Simulation summary

| Crystal | Space group | Case | Theory | Remark | Result |
|---|---|---|---|---|---|
| Ru3HfC | No. 221 | - | r2SCAN meta-GGA | - | average DOS within approximately ±0.4 eV of the Fermi level 0.298 states/eV per atom |
| Ge | P43212 | W substituting for Ge (site 1 of 2), 1 in 48 | DFT-LDA | doubtful: the moment doesn't fit the electron count, so bands are partly filled on this k-mesh | net magnetic moment of the simulation cell (spin only) 1.086 Bohr magnetons; maximum spin magnetic moment on a single atom 0.747 Bohr magnetons |
| PtBa6S5 (010) surface | No. 12 | 13.4 Å film | HSE06 hybrid DFT | - | calculated band gap Eg 2.75 eV |
| Ag5Zn2Ga4 | P-1 | neutral Ag vacancy (site 2 of 3), 33-atom cell | r2SCAN meta-GGA | - | average outward breathing displacement of the defect's nearest neighbours -0.062 Å; largest host-atom relaxation distance 0.189 Å |
| Pt3TeS5 | No. 8 | isolated sheet, 1 layer | rVV10 | doubtful | CBM depth below vacuum 4.37 eV |
| GeBi2Te4 | No. 166 | W substitutional on Bi, 1 in 8 | mBEEF | doubtful: it includes the strain energy of another functional's geometry | ΔE_sub 2.11 eV |
| ordered W0.75Mo0.25 | No. 12 | - | r²SCAN+D3(BJ)-ATM | - | average DOS within approximately ±0.4 eV of the Fermi level 0.469 states/eV per atom |
| Al3Cr | - | (0001)-oriented film, about 9 Å thick, with Zn for the outermost Al | HSE06 hybrid DFT | - | average DOS within approximately ±0.2 eV of the Fermi level 0.307 states/eV per atom; spin polarisation near the Fermi level -1.56 %; maximum spin magnetic moment on a single atom 3.995 Bohr magnetons |
| Y3Ge2Si2 (001) surface | No. 12 | 6.7 Å film | DFT (PBEsol) | - | surface energy σ 1.14 J/m^2 |
| SnZnY | No. 194 | - | r²SCAN+SOC | - | average DOS within approximately ±0.4 eV of the Fermi level 0.174 states/eV per atom |
| TaTi2B6 | No. 162 | neutral B vacancy defect, 27-atom cell, from the pure elements | r2SCAN meta-GGA | - | defect formation enthalpy ΔHf 1.81 eV |
| Al2Fe3Si | No. 194 | neutral Fe vacancy defect, 36-atom cell, from the pure elements | DFT-LDA | doubtful: it includes the strain energy of another functional's geometry | defect formation enthalpy ΔHf 1.72 eV |